First-principles data

- tetragonal SnK2Br6 (#128), (201) surface plane, terminated by half a layer of Br over half a layer of Br, half a layer of K2Br2, half a layer of Br, Sn, half a layer of Br and K2Br2: r2SCAN+rVV10 energy of filled surface states above the top of the valence band 0.27 eV, mean in-plane tensile surface stress 0.0 N/m
- monoclinic CrRbO3Cl (#14), (001) surface plane, terminated by O over O: r2SCAN energy of filled surface states above the top of the valence band 0.12 eV, mean in-plane tensile surface stress 0.1 N/m
- alpha-C2SH (Ca2SiO5H2), (001) surface plane, terminated by half a layer of O over H, O, Si, Ca, 2 O and H: r2SCAN energy of filled surface states above the top of the valence band 1.10 eV, mean in-plane tensile surface stress 0.6 N/m
- orthorhombic VBaTlO4 (#62), (100) surface plane, terminated by Tl over 3 O (out of VO3), V (out of VO3) and Ba2O2: r2SCAN energy of filled surface states above the top of the valence band 0.17 eV, mean in-plane tensile surface stress 0.2 N/m
- RbNaO (P4/nmm), (100) surface, ending in half a plane of RbNaO over RbNaO: r2SCAN energy of filled surface states above the top of the valence band 0.14 eV, depth of empty surface states below the conduction band minimum 1.66 eV, mean in-plane tensile surface stress 0.7 N/m
- tetragonal MoIn2O6 (#136), (100) surface plane, terminated by O over 2 O: r2SCAN energy of filled surface states above the top of the valence band 0.25 eV, mean in-plane tensile surface stress 0.4 N/m
- orthorhombic TiCa2O4 (#62), (010) surface plane, terminated by half a layer of Ca over O: r2SCAN energy of filled surface states above the top of the valence band 0.48 eV, depth of empty surface states below the conduction band minimum 0.50 eV, mean in-plane tensile surface stress 0.8 N/m
- monoclinic GaIn2BiS6 (#11), (10-1) surface plane, terminated by S (out of InS) over In (out of InS) and S: r2SCAN+rVV10 energy of filled surface states above the top of the valence band 0.18 eV, depth of empty surface states below the conduction band minimum 0.22 eV, mean in-plane tensile surface stress 0.1 N/m